Computed values

We ran WC on Zr₃AuCu₂Cs₃N₆ in C222 (remark: doubtful: it includes the strain energy of another functional's geometry) and found that its mixing energy relative to CsCuZrN₂ and CsAuZrN₂ in the P-4m2 structure is -6.521 meV/atom.